First-principles data

r²SCAN+rVV10//rev-vdW-DF2 run on AlBrCl2 adsorbed on Al-terminated γ-TiAl(110) (remark: the same calculation in rev-vdW-DF2 missed its lab check; the slab's lower magnetic state isn't used) finished: adsorption energy (negative if bound) = -2.17 eV, formation energy (against Al(s), HBr(g), HCl(g) and H2(g)) = -5.29 eV